Simulation summary

| Formula | Space group | System | Method | Remark | Result |
|---|---|---|---|---|---|
| CoNa3O3 | P-1 | (11-2) surface plane, outermost layer Na, subsurface O | r2SCAN+U | - | Co magnetic moment (topmost sites, within atomic spheres) 2.69 μB |
| Al8W3 | C2/m | (31-2) surface plane, outermost layer Al8W3, subsurface Al8W3 | r2SCAN meta-GGA | - | vacuum work function 4.58 eV |
| Rh3PrC | Pm-3m | (110) surface plane, outermost layer half a layer of Rh, subsurface PrRhC | r2SCAN meta-GGA | - | vertical relaxation of surface rhodium (negative towards the centre of the slab) -0.26 Å |
| Zn0.743Sn0.257Se | F-43m | configurationally random alloy | r2SCAN meta-GGA | The cell didn't keep the structure that is given, since its atoms moved up to 1.4 Å from their sites and it was strained by 7%, so its values are those of a distorted form | formation energy per atom -0.65 eV atom⁻¹ |
| zirconium pyrophosphate (ZrP2O7) | Pnnm | substitutional N impurity at the O site, 2c lattice site at (0, 0.5, 0) in reduced coordinates | r2SCAN with HSE06 band edges | The perfect crystal gains by a distortion that a defect or a carrier set off in another calculation, so it is probably unstable at 0 K, and these numbers are for the undistorted form | zero-phonon transition energy for electron capture by the q = 0 defect 3.86 eV; d_FC (electron capture, initial charge state 0) 1.41 eV; mean phonon energy E_ph for capture of an electron by the 0 charge state 100 meV; lower-bound estimate of the Huang–Rhys parameter S for electron trapping in charge state 0 14.1; classical barrier for electron capture by multiphonon emission at a center of charge 0 1.06 eV; luminescence band maximum for radiative capture of an electron by the defect with charge 0 2.45 eV |
| gallium vanadate (GaVO4) | C2/m | Ga-on-vanadium antisite defect, growth conditions giving the lowest defect formation energy | r2SCAN with HSE06 band edges | further charges may be stable | formation energy at the VBM for charge state 0 3.89 eV; formation energy at the VBM for charge state -1 4.85 eV; formation energy at the VBM for charge state -2 6.64 eV |
| ZrS3 | Cmcm | (010) surface, ending in 2 S over Zr, from the bulk band edges | HSE06 hybrid DFT | - | EA 4.64 eV |
| beta′-RuNb | - | (001) surface plane, outermost layer half a layer of Ru, subsurface Nb | r2SCAN meta-GGA | - | directionally averaged tensile surface stress 1.9 N/m |
| Rh4YSi2 | Pnma | (001) surface plane, outermost layer Rh, subsurface Si | r2SCAN meta-GGA | - | vertical relaxation of surface rhodium (negative towards the centre of the slab) -0.29 Å |
| Zn2MgS3 | Imm2 | substitutional Eu impurity at the Zn site | r2SCAN with HSE06 band edges | - | (1+/0) charge transition level above the VBM 1.08 eV; (1+/0) charge transition level below the CBM 2.62 eV |
| MnHfF6 | C2/m | - | HSE06 hybrid DFT | - | calculated monolayer band gap 6.09 eV |
| 10H-silicon carbide | P3m1 | H interstitial, growth conditions giving the lowest defect formation energy | r2SCAN with HSE06 band edges | - | formation energy at the VBM for charge state +1 1.28 eV; formation energy at the VBM for charge state 0 3.73 eV; formation energy at the VBM for charge state -1 4.97 eV |
| InRbCs2P2 | Ibam | Rb-on-In antisite defect | r2SCAN+rVV10 with HSE06 band edges | further charges may be stable | no. of unpaired electrons for defect charge +2 2; no. of unpaired electrons for defect charge +1 1; no. of unpaired electrons for defect charge -1 1; no. of unpaired electrons for defect charge -2 0.00 |
| MnPSe3 | C2/m | - | r2SCAN+rVV10 | - | monolayer electron affinity χ 4.09 eV; single-layer thickness (outermost atoms, center to center) 3.40 Å; monolayer strain on release from the crystal 0.0 %; repeat distance per layer in the bulk 6.76 Å; closest interlayer contact distance 3.96 Å |
| PtScP | Pnma | (001) surface plane, outermost layer Pt, subsurface P | r2SCAN meta-GGA | - | vacuum work function 4.14 eV |
| BiBa5Po4O15 | C2/m | - | r2SCAN meta-GGA | - | average volume per atom 17.0 A^3/atom |